Simulation summary

Crystal & System & Functional & Remark & log10 of the net rate per site in s⁻¹ at 150 °C, ignoring competing reactions & log10 of the net rate per site in s⁻¹ at 250 °C, ignoring competing reactions & log10 of the net rate per site in s⁻¹ at 350 °C, ignoring competing reactions \\
\hline
a-SiO$_{2}$ (4.1 OH/nm²) & reaction O-H* + Ta(NtBu)(NMe2)3 → O-Ta(NHtBu)(NMe2)3* (Ta(NtBu)(NMe2)3 = (tert-butylimido)tris(dimethylamido)tantalum) at a full inhibitor layer of (dimethylamino)trimethylsilane (bound by SiMe3(NMe2) + H* → SiC3H9* + C2H7N; 2.8 per nm²), less one molecule per cell,, in-plane cell area 1.45 nm², pressure of the gas 10 Pa & transition-state theory on ωB97M-V//r2SCAN+rVV10 & not checked against measurements; one patch of a glass that a learned potential made; the product can fall back, so it assumes a further step that takes 1 s; the slab has a lower form; with estimated vibrations & -1.3 & -4.4 & -6.4 \\